Simulation summary

| crystal | space group | case | functional | cubic force at classical thermal amplitudes (% of harmonic) | percentage contribution of four-phonon processes to the scattering of heat-carrying phonons | percentage contribution of tunneling to thermal conductivity |
|---|---|---|---|---|---|---|
| magnesium orthotellurate | R-3, No. 148 | temp. 600 K | r2SCAN | 18 | 10 | 20 |
| VGaMgO4 | P4_122, No. 91 | temp. 300 K | r²SCAN+U | 16 | 2 | 2 |
| tritin tetroxide | Pbam, No. 55 | temp. 600 K | r2SCAN | 23 | 19 | 13 |
| WAlO4 | C2/m, No. 12 | temp. 300 K | r²SCAN+U | 12 | 2 | 1 |